Th₃P₂N₂ (#166) | r²SCAN shifted to the HSE06 gap | zero-frequency electronic refractive index 3.20 | clamped-ion dielectric permittivity ε(∞) 10.3 | n(589 nm) 3.84 | optical anisotropy Δn in the long-wavelength limit 0.009 | Δn(589 nm) 0.066 | direct-transition absorption onset at α = 1 × 10⁴ cm⁻¹ 1.81 eV
γ-antimony sesquioxide | r²SCAN shifted to the HSE06 gap | zero-frequency electronic refractive index 2.14 | clamped-ion dielectric permittivity ε(∞) 4.58 | n(589 nm) 2.23 | optical anisotropy Δn in the long-wavelength limit 0.029 | Δn(589 nm) 0.038 | Abbe number V_d 18 [experiment: Sb2O3 (phase not stated): refractive index 2.19 (pigment); Sb2O3 (valentinite, Pccn): size of the birefringence 0.17 (single crystal)]